Simulation summary

## Ga3In9S5Se6Te in P31m, no. 157
PET-OMat-S (machine-learned potential) results
remark: doubtful: it includes the strain energy of another functional's geometry
energy relative to the composition-weighted average of In3GaSe2S2 and In3GaSe2Te2 in their P3m1 forms: -1.017 meV atom⁻¹